Calculated properties

crystal & space group & case & functional & remark & result \\
\hline
Ti-Ta-Nb-Co compound TiTaNb$_{2}$Co$_{12}$ & R3m & neutral titanium on the cobalt site ($\mathrm{Ti_{Co}}$) (next to 8 Co, 3 Nb and 1 Ti), vs. pure elements, 48 atoms/cell & PET-OMat-S (machine-learned potential) & doubtful: the cells may differ in a second way, such as a distortion that only some of them made, so their differences needn't come from the stated change & ΔE$_{f}$ 0.34 eV \\
Ru-Rh-Pt compound RuRh$_{2}$Pt$_{6}$ & C2/m & (010) facet, film thickness 5.8 Å & optPBE-vdW & - & near-Fermi-level density of states (DOS, window half-width ≈ 0.2 eV) 1.797 states/eV per atom \\
titanium sulfide Ti$_{2}$S$_{3}$ & P$\bar{3}$1c & - & GFN1-xTB (tight binding) & - & near-Fermi-level density of states (DOS, window half-width ≈ 0.4 eV) 2.591 states/eV per atom \\
Ti-Ta-Mo compound Ti$_{2}$TaMo$_{3}$ & P3m1 & (11$\bar{2}$0) facet, film thickness 6.8 Å & DFT-PBEsol & - & work function Φ 4.71 eV \\